First-principles data

With GGA-PBEsol, we obtain for Mg3N3Nb [Cmcm] a density of 3.813 g/cm3, a mean nearest-neighbor separation of 2.026 Å, an a-axis lattice constant of 7.879 Å, a b lattice parameter of 10.29 Å, a lattice parameter c of 4.467 Å and a mean distance between the Mg site and its first-shell neighbors of 2.213 Å.